Computed values

Compound  Method  Height of Ta relative to the top atomic plane of the clean surface [Å]  off-centre displacement of the tantalum atom [Å]  Shortest Ta–Cu distance [Å]  Partial charge on Ta from Bader analysis [e]  Greatest distance moved by a host atom [Å]
Ta in place of one Cu atom 2.1 Å below the Cu(111) surface  rev-vdW-DF2  -1.93  0.12  2.58  1.05  0.17